{"compound": "TiSi2O6", "space_group": "C222", "system": "at 4 GPa", "method": "PBE", "remark": "doubtful", "avg. NN distance at the Ti site (4 neighbors) [Å]": 1.800}